Simulation summary

SiO2/Si(001) under 1.5% biaxial compressive strain, O atom (bonded to 2 Si at 1.60 to 1.71 Å with an angle of 140°; 3.0 Å from the defect's centre; 1.8 Å into the amorphous SiO2 from the interface) at interstitial O (charge -1; spin moment 1 μB; 4.1 Å into the amorphous SiO2 from the interface) in a stack; PBEsol ΔSCF on HSE06 geometries (remark: atoms' shifts narrowly missed their lab check; one small model of the interface; includes a wider rearrangement of the stack; atoms move off their sites; a lower structure may be missing; not converged with the cell's size); initial-state contribution to the O 1s core-level shift relative to the same atom without the defect -0.80 eV
dried amorphous SiO2, with strained, exposed Si and 1.4 free OH per nm², O atom (bonded to O, and to Si of the surface) of intact adsorbed O3, coverage 0.69 per nm²; r2SCAN ΔSCF on r2SCAN+rVV10 geometries (remark: not checked against measurements; one small patch, and a learned potential made the glass; the surface is metastable, as it has a lower form); oxygen 1s binding energy shift excluding final-state relaxation (measured from O bonded to one neighbouring O in O3 vapour) -0.32 eV
SiO2 on a 4H-SiC(1-100) substrate, O atom (bonded to 2 Si at 1.63 to 1.65 Å with an angle of 123°; 3.4 Å from the defect's centre; 0.3 Å into the amorphous SiO2 from the interface) at interstitial H (charge 0; spin moment 1 μB; 0.1 Å into the 4H-SiC from the interface) in a stack; PBEsol ΔSCF on HSE06 geometries (remark: atoms' shifts narrowly missed their lab check; one small model of the interface); initial-state contribution to the O 1s core-level shift relative to the same atom without the defect -0.02 eV; core-hole screening contribution to the O 1s shift with respect to the same atom in the absence of the defect 0.01 eV
NH-terminated TiN(111) (1 ML of NH on the sites of the next N layer), O atom (in C4H10AlO; bonded to C and Al; accepting an H bond from N) of the adsorbed product of the step N-H* + AlMe2(OiPr) → N-AlMe(OiPr)* + CH4, adsorbate coverage of 1.08 per nm²; r2SCAN ΔSCF on r2SCAN+rVV10 geometries (remark: not checked against measurements; an idealized termination; the product may have lower forms); initial-state part of the O 1s shift (relative to O bonded to C and Al in gaseous AlMe2(OiPr), after adding the adsorbate-free surface's work function) -1.26 eV
hexagonal La2O3(0001) hydroxylated to 10.0 OH groups/nm², surface O atom (bonded to 3 La, and to Al of the adsorbate; 0.3 Å below the adsorbate-free surface's top heavy atom) beside the adsorbed product of the step O-AlCl2* + H2O → O-AlCl(OH)* + HCl (earlier: AlCl3 monomer binds at O-H and loses Cl as HCl), adsorbate coverage of 0.83 per nm²; r2SCAN ΔSCF on r2SCAN+rVV10 geometries (remark: its lab check passed, but had no case like this; one of several forms of this termination; the surface is metastable, as it has a lower form; the substrate's O line converged slowly; the product may have lower forms); O 1s BE shift from the substrate line (initial-state part only) 0.01 eV
OH-terminated β-Ga2O3(010) with 5.8 terminal and 5.8 bridging hydroxyls per nm², O atom (in C4H10GaO3; bonded to 2 O; accepting an H bond from O) of the adsorbed product of the step O-GaEt2* + O3 → O-GaEt(CH2CH2-OOOH)* (earlier: GaEt3 binds at O-H and loses Et as C2H6), adsorbate coverage of 0.73 per nm²; r2SCAN ΔSCF on r2SCAN+rVV10 geometries (remark: its lab check passed, but had no case like this; the product may have lower forms); O 1s BE shift from the substrate line (initial-state part only) 3.68 eV
tetragonal STO, silver on the titanium site (Ag(Ti)), charge +1, atom: O with 1 Ag at 1.98 Å, 1 Ti at 2.01 Å and 4 Sr at 2.61 to 2.94 Å, 2.0 Å from the defect; r2SCAN ΔSCF (remark: such values missed their lab check; metastable, as the same atoms form a lower defect); initial-state contribution to the O 1s core-level shift relative to the same site in the perfect crystal 0.68 eV
a-Al2O3 (7.2 F/nm²), O atom (bonded to Ru, and to Al of the surface) of intact adsorbed RuO4, adsorbate coverage of 0.90 per nm²; r2SCAN ΔSCF on r2SCAN+rVV10 geometries (remark: not checked against measurements; one small patch, and a learned potential made the glass; the surface is metastable, as it has a lower form); O 1s binding-energy shift excluding final-state relaxation, relative to O bound to Ru in gaseous RuO4 1.19 eV
clean (110) surface of GaAs, O atom (bonded to O, and to 2 Ga of the surface) of intact adsorbed O2, adsorbate coverage of 0.74 per nm²; r2SCAN ΔSCF on r2SCAN+rVV10 geometries (remark: not checked against measurements; a bond of the surface opens); initial-state contribution to the O 1s core-level shift relative to O bonded to 2 H in gas-phase H2O 2.05 eV
amorphous HfO2/amorphous In2O3 heterostructure, O atom (bonded to 1 N at 1.31 Å and 2 In at 2.26 to 2.34 Å; bonded to the added N; 1.7 Å into the amorphous In2O3 from the interface) at an O vacancy with 2 N in place of 2 O beside it (charge +5; spin moment 1 μB; 0.7 Å into the amorphous In2O3 from the interface) in a stack; PBEsol ΔSCF on HSE06 geometries (remark: atoms' shifts narrowly missed their lab check; one small model of the interface; includes a wider rearrangement of the stack; an unsure alignment; atoms move off their sites; the defect has rebonded away from its first site); oxygen 1s chemical shift excluding final-state screening, referred to the average photoemission line inside the amorphous In2O3 film without the defect 1.81 eV; core-hole screening part of the oxygen 1s XPS peak shift from the mean position inside the defect-free amorphous In2O3 layer 0.41 eV
bare monoclinic HfO2(001), surface O atom (bonded to 2 Hf, and to Mo of the adsorbate; 0.3 Å below the adsorbate-free surface's top heavy atom) beside intact adsorbed MoF6, coverage 0.95 per nm²; r2SCAN ΔSCF on r2SCAN+rVV10 geometries (remark: its lab check passed, but had no case like this; the surface is metastable, as it has a lower form; partly dissociated, with a bond stretched by over 18%; at best metastable, as a reacted form is lower; a bond of the surface opens); O 1s BE shift from the substrate line (initial-state part only) 1.46 eV
Ge(100)-(2×1), with one H on each dimer atom, O atom (in HO3; bonded to 2 O) of reacted O3 (turned into HO3 (with H from the slab, on Ge)), coverage 0.78 per nm²; r2SCAN ΔSCF on r2SCAN+rVV10 geometries (remark: not checked against measurements; other products may be lower); initial-state part of the O 1s shift (relative to O bonded to 2 O in gaseous O3) -5.21 eV